DFT results

formula & space group & method & DOS within ~0.2 eV of E_F [states/eV per atom] & polycrystalline shear modulus in the Voigt-Reuss-Hill approximation [GPa] & Hill-averaged Young's modulus [GPa] & c11 [GPa] & c12 [GPa] & c44 [GPa] \\
\hline
NbAl7 & Fm-3m & DFT-PBEsol & 0.585 & 32.18 & 87.63 & 134.9 & 90.83 & 41.47 \\